Simulation summary

Cl-covered Si(111), reaction SiCl2(g) + Cl* → SiCl3* (insertion in a surface bond) at a surface Si atom, 1.15 nm² cell by RPBE//r²SCAN+rVV10 (remark: not checked against measurements) → adsorption energy before reaction (negative if bound) 0.15 eV, reaction energy (from the separated reactants to the product) 0.35 eV